Calculated properties

cubic double perovskite Cs$_2$BiCuBr$_6$ | r2SCAN | r2SCAN-calculated gap in the absence of spin-orbit effects 0.86 eV
C$_{16}$H$_{12}$F$_3$NO$_2$ (space group P$\bar{1}$, no. 2) | r2SCAN | r2SCAN-calculated gap in the absence of spin-orbit effects 1.67 eV
C14H11O4Rb (space group C2/c) | r2SCAN | r2SCAN-calculated gap in the absence of spin-orbit effects 3.73 eV
N$_2$S$_3$O$_2$ (space group C2/c, no. 15) | r2SCAN | r2SCAN-calculated gap in the absence of spin-orbit effects 1.51 eV
GaNH$_2$ (space group P3m1, no. 156) | r2SCAN | r2SCAN-calculated gap in the absence of spin-orbit effects 3.96 eV
KAg3HfS4 (space group P-43m) | r2SCAN | r2SCAN-calculated gap in the absence of spin-orbit effects 1.73 eV
LuAlCO (space group P6$_3$mc, no. 186) | r2SCAN | r2SCAN-calculated gap in the absence of spin-orbit effects 1.71 eV
AgInTeS (space group Cc, no. 9) | r2SCAN | r2SCAN-calculated gap in the absence of spin-orbit effects 0.68 eV